First-principles data

PBEsol ΔSCF on r2SCAN+rVV10 geometries run on SiO2(101) (α-cristobalite, single SiOH: 4.9 nm⁻²), W atom (in a molecule with no bond to the surface; bonded to 4 N) of intact adsorbed W(NtBu)2(NMe2)2, at a coverage of 0.61/nm² (remark: its lab check passed, but had no case like this; its calibration, in a metal, may not carry over; less sure for a transition metal in a compound) finished: core-level W 4f7/2 binding energy (from the vacuum level of the adsorbate-free surface, calibrated to one measured line) = 38.45 eV
PBEsol ΔSCF on r2SCAN geometries run on amorphous Al2O3 between W(110) electrodes, W atom (bonded to 9 W at 2.68 to 3.21 Å and 1 Al at 2.78 Å; in the electrode's outer plane) in a stack (remark: atoms' shifts narrowly missed their lab check; one small model of the interface; the stack has a lower, rebuilt form) finished: core-level W 4f7/2 binding energy (from the Fermi level, calibrated to one measured line) = 30.89 eV, core-level W 4f binding-energy shift (relative to the mean line inside the electrode) = -0.25 eV, initial-state part of the W 4f shift (relative to the mean line inside the electrode) = -0.10 eV, final-state (screening) part of the W 4f shift (relative to the mean line inside the electrode) = -0.15 eV
RPBE ΔSCF on r2SCAN+rVV10 geometries run on bare W(110) surface, surface W atom (bonded to 10 W, and to N of the adsorbate; 0.1 Å above the adsorbate-free surface's top heavy atom; one of 3 alike) beside intact adsorbed N2O, at a coverage of 0.88/nm² (remark: its lab check passed, but had no case like this; at best metastable, as a reacted form is lower) finished: core-level W 4f7/2 binding energy (from the Fermi level, calibrated to one measured line) = 31.30 eV, core-level W 4f7/2 binding-energy shift (relative to the substrate's own line) = -0.09 eV
PBEsol ΔSCF on r2SCAN geometries run on W(001)/o-Hf0.5Zr0.5O2/W(001) capacitor, W atom (bonded to 1 F at 2.20 Å and 7 W at 2.60 to 3.28 Å; bonded to the added F; in the electrode's outer plane that the polarization points towards) at F on O's site (2.1 Å into the orthorhombic Hf0.5Zr0.5O2 from the electrode's outer plane that the polarization points towards) in a stack (remark: atoms' shifts narrowly missed their lab check; one small model of the interface) finished: core-level W 4f7/2 binding energy (from the Fermi level, calibrated to one measured line) = 30.90 eV, core-level W 4f binding-energy shift (relative to the mean line inside the electrode without the defect) = -0.14 eV, initial-state part of the W 4f shift (relative to the mean line inside the electrode without the defect) = 0.04 eV, final-state (screening) part of the W 4f shift (relative to the mean line inside the electrode without the defect) = -0.18 eV
PBEsol ΔSCF on r2SCAN+rVV10 geometries run on Ru(0001) surface with a 1/4 ML p(2×2) oxygen adlayer in hcp hollow sites, W atom (bonded to 5 Cl, and to O of the surface) of intact adsorbed WCl5, at a coverage of 0.99/nm² (remark: its lab check passed, but had no case like this; its calibration, in a metal, may not carry over; about the mean of a spin-split line; less sure for a transition metal in a compound) finished: core-level W 4f7/2 binding energy (from the Fermi level, calibrated to one measured line) = 32.34 eV
PBEsol ΔSCF on r2SCAN+rVV10 geometries run on hydroxylated α-Al2O3(0001), with 15.3 bridging OH per nm², W atom (in Cl3W; bonded to 3 Cl, and to 3 O of the surface) of the adsorbed product of the step O-H* + O-WCl4* → (O)2WCl3* + HCl (earlier: WCl5 binds at O-H and loses Cl as HCl), coverage 0.73 per nm² (remark: its lab check passed, but had no case like this; its calibration, in a metal, may not carry over; the product may have lower forms; less sure, as electrons probably drifted into a level that the hole pulls down; about the mean of a spin-split line; less sure for a transition metal in a compound) finished: core-level W 4f7/2 binding energy (from the vacuum level of the adsorbate-free surface, calibrated to one measured line) = 38.08 eV
HSE06 ΔSCF run on amorphous SiO2/amorphous InGaZnO4 heterostructure, added W atom (bonded to 6 O at 1.82 to 2.49 Å; 6.0 Å into the amorphous InGaZnO4 from the interface) at W on Ga's site with added H (charge +3; spin moment 1 μB; 6.8 Å into the amorphous InGaZnO4 from the interface) in a stack (remark: atoms' shifts narrowly missed their lab check; one small model of the interface; the mean of any spin-split line; includes a wider rearrangement of the stack; an unsure alignment) finished: core-level W 4f7/2 binding energy (from the valence band maximum of amorphous InGaZnO4, calibrated to one measured line) = 32.85 eV